a collision-limit estimate on ωB97M(2)//PBE0-D3(BJ) gives the gas-phase reaction TiEt(OMe)3 → Ti(OMe)3 + Et (remark: not checked against measurements) a log10(k∞,max/s⁻¹) at 200 °C of -3.6, a log10(k∞,max/s⁻¹) at 300 °C of 0.7 and a log10(k∞,max/s⁻¹) at 400 °C of 3.8.

a collision-limit estimate on r2SCAN-D4//PBE0-D3(BJ) gives the gas-phase reaction MgEt2 → MgEt + Et (remark: not checked against measurements) a log10(k∞,max/s⁻¹) at 200 °C of -3.0, a log10(k∞,max/s⁻¹) at 300 °C of 0.8 and a log10(k∞,max/s⁻¹) at 400 °C of 3.6.

a collision-limit estimate on ωB97M-V//PBE0-D3(BJ) gives the gas-phase reaction CoI2 → CoI + I (remark: not checked against measurements; unsure, as CCSD(T) disagrees; spin-orbit coupling is treated only roughly) a log10(k∞,max/s⁻¹) at 200 °C of -12.7, a log10(k∞,max/s⁻¹) at 300 °C of -7.7 and a log10(k∞,max/s⁻¹) at 400 °C of -4.1.

a collision-limit estimate on r2SCAN-D4//PBE0-D3(BJ) predicts that the gas-phase reaction AlCl3(NH3) → AlCl3 + NH3 (remark: not checked against measurements) has a log10(k∞,max/s⁻¹) at 200 °C of -0.1, a log10(k∞,max/s⁻¹) at 300 °C of 2.9 and a log10(k∞,max/s⁻¹) at 400 °C of 5.0.